formula  system  method  remark  result
aqueous cleavage of the Si-C bond of the corner unit SiH-CH$_2$ of the Si$_4$(CH$_2$)$_6$ cage, H-terminated at its other corners (cluster model of SiC), by HF$_2$⁻  3 further explicit waters, etchant at 1 mol/L, direct path with no adduct  LC-ωPBE-D3(BJ)/SMD//B3LYP-D4  this method missed its lab check  complexation free energy at 25 °C (reactant complex minus separated reactants) 27.0 kJ/mol; Gibbs energy of the transition state relative to the separated reactants (Si-F forming, Si-C breaking and H transfer, 25 °C) 175.5 kJ/mol; ΔG(separated reactants → product complex) at 25 °C -42.4 kJ/mol
aqueous Sc(OH)F(H$_2$O)-NHSc(OH)$_2$(H$_2$O) + HF$_2$⁻ reaction (Sc–N cleavage, ScN cluster model)  3 further explicit waters, etchant at 1 mol/L, a path on which the metal first binds the new group  ωB97M-V/SMD//B3LYP-D4  this method missed its lab check; includes the metal's uptake of water; the metal may hold too few waters; forms with a further bridge, which can be much lower, were left out  complexation free energy at 25 °C (reactant complex minus separated reactants) -86.6 kJ/mol; free energy of the Sc–F bond-forming transition state TS1 relative to the isolated reactants at 25 °C -56.1 kJ/mol; Gibbs free energy of the first intermediate (bond intact, new non-water ligand on the metal) relative to the separated reactants at 25 °C -116.7 kJ/mol; ΔG‡(TS2) with respect to the separated reactants for Sc–F bond formation at 25 °C -87.2 kJ/mol; Gibbs free energy of the second intermediate (bond intact, new non-water ligand on the metal) relative to the separated reactants at 25 °C -143.9 kJ/mol; Gibbs free energy change from the isolated reactants to the third transition state (coupled Sc-N cleavage and H transfer) at 25 °C -95.3 kJ/mol
Si-H bond cleavage in SiH(SiH$_3$)(OH)-H (Si cluster model) by aqueous F⁻  3 further explicit waters, etchant at 1 mol/L, associative path  ωB97M-V/C-PCM//B3LYP-D4  this method missed its lab check  complexation free energy at 25 °C (reactant complex minus separated reactants) 21.4 kJ/mol; ΔG(INT) vs. separated reactants (adduct, 25 °C) 25.2 kJ/mol; free-energy change at 25 °C on going from the separated reactants to the second transition state (in which Si–H breaks and 2 H transfers occur) 75.7 kJ/mol; ΔG(separated reactants → product complex) at 25 °C -51.8 kJ/mol
Si–O bond cleavage in Si(OH)F$_2$-OSiH$_3$ (a cluster model of SiO$_2$) by HF in aqueous solution  no further explicit waters, etchant at 1 mol/L, associative path  PBE0-D3(BJ)/SMD//B3LYP-D4  this method missed its lab check  complexation free energy at 25 °C (reactant complex minus separated reactants) 6.8 kJ/mol; free energy of TS1 (Si–F formation with H transfer) relative to the isolated reactants at 25 °C 96.0 kJ/mol; Gibbs free energy at 25 °C of adduct intermediate Int1 referenced to the infinitely separated reactants 6.1 kJ/mol; G(TS2) − G(separated reactants) for H transfer at 25 °C 89.9 kJ/mol; second-intermediate free energy referenced to the free reactants (adduct, 25 °C) 22.7 kJ/mol; ΔG(separated reactants → product complex) at 25 °C -0.9 kJ/mol
breaking of the silicon–silicon bond in Si(OH)$_3$-Si(SiH$_3$)(GeH$_3$)$_2$ (a molecular model of SiGe) by the F⁻ ion in water  3 further explicit waters, etchant at 1 mol/L, associative path  LC-ωPBE-D3(BJ)/SMD//B3LYP-D4  this method missed its lab check  complexation free energy at 25 °C (reactant complex minus separated reactants) 19.0 kJ/mol; free energy of the Si–F bond-forming transition state TS1 relative to the isolated reactants at 25 °C 46.0 kJ/mol; Gibbs free energy at 25 °C of adduct intermediate Int1 referenced to the infinitely separated reactants 30.5 kJ/mol; free energy of the second transition state (Si–Si bond breaking) with respect to the isolated reactants at 25 °C 49.9 kJ/mol; Gibbs free energy change at 25 °C from the separated reactants to the second intermediate, with the bond broken and a new group bonded to the central atom 20.4 kJ/mol; free energy of the H-transfer transition state TS3 relative to the isolated reactants at 25 °C 33.0 kJ/mol
aqueous-phase rupture of the Si–O linkage in Si(OH)F$_2$-OSi(OH)$_3$, a cluster mimicking SiO$_2$, by OH⁻ in the presence of N(CH$_3$)$_4$⁺  3 further explicit waters, etchant at 1 mol/L, its parts already together, associative path  LC-ωPBE-D3(BJ)/SMD//B3LYP-D4  this method missed its lab check  complexation free energy at 25 °C (reactant complex minus separated reactants) -58.6 kJ/mol; Gibbs free energy at 25 °C of adduct intermediate Int1 referenced to the infinitely separated reactants -15.2 kJ/mol; Gibbs free energy change from the isolated reactants to the second transition state (involving 2 H transfers) at 25 °C -18.8 kJ/mol; second-intermediate free energy referenced to the free reactants (adduct, 25 °C) -84.0 kJ/mol; free energy of the third transition state (Si-O bond breaking) with respect to the isolated reactants at 25 °C -8.3 kJ/mol; ΔG(separated reactants → product complex) at 25 °C -36.9 kJ/mol
aqueous cleavage of the Si-C bond of Si(OH)F2-CH2SiH3 (a cluster model of SiC or SiCO) by OH⁻ with N(CH3)4⁺  3 further explicit waters, etchant at 1 mol/L, its parts already together, associative path  LC-ωPBE-D3(BJ)/SMD//B3LYP-D4  this method missed its lab check  complexation free energy at 25 °C (reactant complex minus separated reactants) -30.9 kJ/mol; Gibbs energy change at 25 °C on going from the separated reactants to transition state 1 (Si-O formation accompanied by 2 H transfers) 28.4 kJ/mol; ΔG(INT) vs. separated reactants (adduct, 25 °C) -35.4 kJ/mol; Gibbs energy of the Si–C cleavage/H-transfer transition state (TS2) at 25 °C measured from the reactants at infinite separation 98.8 kJ/mol; ΔG(separated reactants → product complex) at 25 °C -130.2 kJ/mol
wet-etch step in which aqueous OH⁻ breaks the Si-H bond of the silicon model cluster Si(SiH$_3$)$_3$-H  no further explicit waters, etchant at 1 mol/L, associative path  ωB97M-V/C-PCM//B3LYP-D4  this method missed its lab check; with so few waters the separated reactants lie too high, so the etchant seems too reactive  complexation free energy at 25 °C (reactant complex minus separated reactants) 20.4 kJ/mol; ΔG(INT) vs. separated reactants (adduct, 25 °C) -50.8 kJ/mol; G(TS2) − G(separated reactants) for the Si–H bond-breaking and H-transfer step at 25 °C -6.4 kJ/mol; ΔG(separated reactants → product complex) at 25 °C -93.1 kJ/mol
Cd–Se bond cleavage in Cd(OH)(H$_2$O)$_2$-SeH (a cluster model of CdSe) by H$_3$PO$_4$ in aqueous solution  3 further explicit waters, etchant at 1 mol/L, direct path with no adduct  ωB97M-V/C-PCM//B3LYP-D4  this method missed its lab check; includes the metal's uptake of water; the metal may hold too few waters  complexation free energy at 25 °C (reactant complex minus separated reactants) -66.6 kJ/mol; Gibbs energy of the transition state relative to the separated reactants (2 Cd-O bonds form and Cd-Se breaks, 25 °C) -23.3 kJ/mol; ΔG(separated reactants → product complex) at 25 °C -29.9 kJ/mol
oxidation of the Si-Si linkage in SiH$_2$(SiH$_3$)-SiH$_3$ (a molecular model of silicon) in aqueous media with H$_2$O$_2$ as the oxidant  2 further explicit waters, etchant at 1 mol/L, multistep oxidation  ωB97M-V/SMD//B3LYP-D4  this method missed its lab check  complexation free energy at 25 °C (reactant complex minus separated reactants) 24.8 kJ/mol; free energy of the Si–O bond-forming transition state TS1 relative to the isolated reactants at 25 °C 118.5 kJ/mol; Gibbs free energy of the intermediate (bond intact) relative to the separated reactants at 25 °C 111.6 kJ/mol; G$_{rel}$ of TS2 (Si–O formation, Si–Si and O–O scission, 25 °C, zero at isolated reactants) 117.0 kJ/mol; ΔG(separated reactants → product complex) at 25 °C -466.6 kJ/mol
aqueous cleavage of the Si-As bond of SiF3-AsH2 (a cluster model of arsenic-doped silicon) by water  3 further explicit waters, in pure water, associative path  ωB97M-V/C-PCM//B3LYP-D4  this method missed its lab check  complexation free energy at 25 °C (reactant complex minus separated reactants) 29.4 kJ/mol; Gibbs free energy at 25 °C of adduct intermediate Int1 referenced to the infinitely separated reactants 19.8 kJ/mol; second-intermediate free energy referenced to the free reactants (adduct, 25 °C) 27.1 kJ/mol; Gibbs free energy of the third transition state (Si–As cleavage with 2 H transfers) relative to the separated reactants at 25 °C 57.8 kJ/mol; ΔG(separated reactants → product complex) at 25 °C -47.1 kJ/mol
aqueous SiF$_3$-OSi(OH)$_3$ + OH⁻ reaction (Si–O cleavage, SiO$_2$ cluster model)  6 further explicit waters, etchant at 1 mol/L, associative path  ωB97M-V/SMD//B3LYP-D4  this method missed its lab check  complexation free energy at 25 °C (reactant complex minus separated reactants) -29.1 kJ/mol; free energy of the Si–O bond-forming transition state TS1 relative to the isolated reactants at 25 °C -28.1 kJ/mol; Gibbs free energy at 25 °C of adduct intermediate Int1 referenced to the infinitely separated reactants -39.6 kJ/mol; Gibbs free energy change from the isolated reactants to the second transition state (involving 2 H transfers) at 25 °C -35.0 kJ/mol; second-intermediate free energy referenced to the free reactants (adduct, 25 °C) -91.9 kJ/mol; free energy of the Si–O bond-forming transition state TS3 relative to the isolated reactants at 25 °C -62.0 kJ/mol
Si-H bond oxidation by H$_2$O$_2$ together with HCl in water, with the Si(OSiH$_3$)(SiH$_3$)$_2$-H cluster representing silicon's native oxide  3 further explicit waters, etchant at 1 mol/L, its parts already together, multistep oxidation  LC-ωPBE-D3(BJ)/SMD//B3LYP-D4  this method missed its lab check  complexation free energy at 25 °C (reactant complex minus separated reactants) 29.5 kJ/mol; ΔG(INT) vs. separated reactants (adduct, 25 °C) 109.4 kJ/mol; ΔG(TS2) vs. separated reactants (O–H formation, Si–H and O–O scission, H transfer, 25 °C) 128.0 kJ/mol; ΔG(separated reactants → product complex) at 25 °C -427.2 kJ/mol
Si–O bond-breaking reaction of Si(OSiH$_3$)$_2$F-OSiH$_3$ (SiO$_2$ cluster model) in water with NH$_2$OH as the O-nucleophile  3 further explicit waters, etchant at 1 mol/L, associative path  ωB97M-V/C-PCM//B3LYP-D4  this method missed its lab check  complexation free energy at 25 °C (reactant complex minus separated reactants) 31.0 kJ/mol; free energy of the Si–O bond-forming transition state TS1 relative to the isolated reactants at 25 °C 55.3 kJ/mol; Gibbs free energy at 25 °C of adduct intermediate Int1 referenced to the infinitely separated reactants 23.9 kJ/mol; second-intermediate free energy referenced to the free reactants (adduct, 25 °C) 78.6 kJ/mol; ΔG(separated reactants → product complex) at 25 °C 31.7 kJ/mol
aqueous cleavage of the Si-N bond of Si(OSiH3)2(NH2)-NHSiH3 (a cluster model of silicon oxynitride) by HO2⁻ (keeping its O-O bond)  3 further explicit waters, etchant at 1 mol/L, associative path  ωB97M-V/C-PCM//B3LYP-D4  this method missed its lab check  complexation free energy at 25 °C (reactant complex minus separated reactants) 20.4 kJ/mol; Gibbs free energy at 25 °C of adduct intermediate Int1 referenced to the infinitely separated reactants -1.1 kJ/mol; G(TS2) − G(separated reactants) for H transfer at 25 °C 27.3 kJ/mol; second-intermediate free energy referenced to the free reactants (adduct, 25 °C) 29.2 kJ/mol; free energy of the third transition state (Si-N bond breaking) with respect to the isolated reactants at 25 °C 39.7 kJ/mol; ΔG(separated reactants → product complex) at 25 °C -22.8 kJ/mol
aqueous reaction of the HF$_2$⁻ ion with In(OH)$_2$(H$_2$O)–OSi(OH)$_3$ (a molecular model of indium silicate) to cleave the In–O linkage  3 further explicit waters, etchant at 1 mol/L, a path on which the metal first binds the new group  ωB97M-V/C-PCM//B3LYP-D4  this method missed its lab check; includes the metal's uptake of water; the metal may hold too few waters; forms with a further bridge, which can be much lower, were left out  complexation free energy at 25 °C (reactant complex minus separated reactants) -59.1 kJ/mol; free energy of the In–F bond-forming transition state TS1 relative to the isolated reactants at 25 °C -39.2 kJ/mol; Gibbs free energy of the first intermediate (bond intact, new non-water ligand on the metal) relative to the separated reactants at 25 °C -80.1 kJ/mol; ΔG‡(TS2) with respect to the separated reactants for In–F bond formation at 25 °C -52.1 kJ/mol; Gibbs free energy of the second intermediate (bond intact, new non-water ligand on the metal) relative to the separated reactants at 25 °C -86.5 kJ/mol; free energy at 25 °C of the third activated complex (2 hydrogen transfers) with the separated reactants taken as zero -62.6 kJ/mol
breaking of the Si–O bond by an aqueous H$_2$F$_3$⁻ ion in a Si(NH$_2$)$_3$-OSiH$_3$ cluster representing silicon oxynitride  3 further explicit waters, etchant at 1 mol/L, associative path  ωB97M-V/SMD//B3LYP-D4  this method missed its lab check  complexation free energy at 25 °C (reactant complex minus separated reactants) -0.3 kJ/mol; free energy of TS1 (Si–F formation with H transfer) relative to the isolated reactants at 25 °C 21.0 kJ/mol; Gibbs free energy at 25 °C of adduct intermediate Int1 referenced to the infinitely separated reactants -45.0 kJ/mol; Gibbs free energy change from the isolated reactants to the second transition state (involving 2 H transfers) at 25 °C -18.1 kJ/mol; second-intermediate free energy referenced to the free reactants (adduct, 25 °C) -49.9 kJ/mol; Gibbs free energy of TS3 (Si–O bond formation with H transfer) relative to the separated reactants at 25 °C -8.3 kJ/mol
the aqueous cleavage of the Si-O bond of Si(OH)3-OAl(OH)3⁻ (a cluster model of a silicate of Al) by HF with H3O⁺  3 further explicit waters, etchant at 1 mol/L, its parts already together, associative path  ωB97M-V/C-PCM//B3LYP-D4  this method missed its lab check; includes the metal's uptake of water; the metal may hold too few waters; forms with a further bridge, which can be much lower, were left out  complexation free energy at 25 °C (reactant complex minus separated reactants) -73.3 kJ/mol; free energy of the Si–F bond-forming transition state TS1 relative to the isolated reactants at 25 °C -29.7 kJ/mol; Gibbs free energy at 25 °C of adduct intermediate Int1 referenced to the infinitely separated reactants -34.5 kJ/mol; Gibbs free energy change from the isolated reactants to the second transition state (involving 2 H transfers) at 25 °C -19.6 kJ/mol
the aqueous cleavage of the Si-C bond of SiH-CH2 at a corner of the cage Si4(CH2)6, whose other corners bear H (a cluster model of SiC) by OH⁻  3 further explicit waters, etchant at 1 mol/L, direct path with no adduct  LC-ωPBE-D3(BJ)/SMD//B3LYP-D4  this method missed its lab check  complexation free energy at 25 °C (reactant complex minus separated reactants) 34.1 kJ/mol; Gibbs energy of the first transition state relative to the separated reactants (Si-O forms and Si-C breaks, 25 °C) 147.7 kJ/mol; free energy at 25 °C of the bond-cleaved intermediate with a new group on the centre, relative to the isolated reactants 133.1 kJ/mol; G(TS2) − G(separated reactants) for H transfer at 25 °C 133.9 kJ/mol; ΔG(separated reactants → product complex) at 25 °C -55.0 kJ/mol
Ge-H bond oxidation by H$_2$O$_2$ with F⁻ ions in aqueous solution, GeH(SiH$_3$)$_2$-H cluster model of SiGe  3 further explicit waters, etchant at 1 mol/L, its parts already together, one-step oxidation  PBE0-D3(BJ)/SMD//B3LYP-D4  this method missed its lab check  complexation free energy at 25 °C (reactant complex minus separated reactants) 21.2 kJ/mol; TS free energy vs. isolated reactants (Ge-O and H-O made, Ge-H and O-O broken, with H transfer) at 25 °C 131.0 kJ/mol; ΔG(separated reactants → product complex) at 25 °C -326.8 kJ/mol
the aqueous oxidation of the Si-Si bond of SiH(NH2)2-SiH3 (a cluster model of silicon-rich nitride) by HO2⁻  3 further explicit waters, etchant at 1 mol/L, multistep oxidation  r2SCAN-D4/SMD//B3LYP-D4  this method missed its lab check  complexation free energy at 25 °C (reactant complex minus separated reactants) 10.1 kJ/mol; free energy of the Si–O bond-forming transition state TS1 relative to the isolated reactants at 25 °C 23.4 kJ/mol; ΔG(INT) vs. separated reactants (adduct, 25 °C) -2.2 kJ/mol; G$_{rel}$ of TS2 (Si–O formation, Si–Si and O–O scission, 25 °C, zero at isolated reactants) -8.1 kJ/mol; ΔG(separated reactants → product complex) at 25 °C -556.1 kJ/mol
the aqueous cleavage of the Si-N bond of SiH(OH)2-NHSiH3 (a cluster model of silicon nitride) by H2PO4⁻  3 further explicit waters, etchant at 1 mol/L, associative path  ωB97M-V/SMD//B3LYP-D4  this method missed its lab check  complexation free energy at 25 °C (reactant complex minus separated reactants) 3.2 kJ/mol; free energy of the Si–O bond-forming transition state TS1 relative to the isolated reactants at 25 °C 58.0 kJ/mol; ΔG(INT) vs. separated reactants (adduct, 25 °C) 4.1 kJ/mol; ΔG(separated reactants → product complex) at 25 °C -24.4 kJ/mol
the aqueous cleavage of the Si-Si bond of Si(OH)3-SiH2PH2 (a cluster model of phosphorus-doped silicon) by F⁻  3 further explicit waters, etchant at 1 mol/L, associative path  DLPNO-CCSD(T)/CBS//B3LYP-D4 plus ωB97M-V/SMD solvation  this method missed its lab check  complexation free energy at 25 °C (reactant complex minus separated reactants) 15.8 kJ/mol; free energy of the Si–F bond-forming transition state TS1 relative to the isolated reactants at 25 °C 43.1 kJ/mol; ΔG(INT) vs. separated reactants (adduct, 25 °C) 30.7 kJ/mol; free energy of the second transition state (Si–Si bond breaking with hydrogen transfer) with respect to the isolated reactants at 25 °C 42.6 kJ/mol; ΔG(separated reactants → product complex) at 25 °C -79.3 kJ/mol
the aqueous oxidation of the Si-H bond of Si(OH)-H on an edge of a ten-atom cage cut from silicon and capped with H, as on a (100) face (a cluster model of silicon) by ClO⁻  3 further explicit waters, etchant at 1 mol/L, multistep oxidation  ωB97M-V/SMD//B3LYP-D4  this method missed its lab check  complexation free energy at 25 °C (reactant complex minus separated reactants) 16.3 kJ/mol; free energy of the Si–O bond-forming transition state TS1 relative to the isolated reactants at 25 °C 26.0 kJ/mol; ΔG(INT) vs. separated reactants (adduct, 25 °C) 22.4 kJ/mol; ΔG of TS2 relative to the separated reactants (H–O formation, Si–H and O–Cl cleavage, 25 °C) 65.4 kJ/mol; ΔG(separated reactants → product complex) at 25 °C -403.8 kJ/mol